FeF3 (I41/amd) | r²SCAN+U, by a search for non-collinear orders | net magnetisation with non-collinear spins allowed: 0.00 μB per formula unit
Pb2TiO6 (Pbcn) | r²SCAN+rVV10 | formation enthalpy: -1.79 eV per atom
SbSe3 (R-3) | r²SCAN+rVV10 | crystallographic density Dx: 5.18 g cm⁻³ | decomposition energy (negative if stable): 137 meV/atom | cohesion energy: 2.77 eV per atom
CaTiSe2 (P2/c) | r²SCAN | crystallographic density Dx: 4.48 g cm⁻³ | decomposition energy (negative if stable): 93 meV/atom | cohesion energy: 4.67 eV per atom | N(EF): 0.20 per eV per atom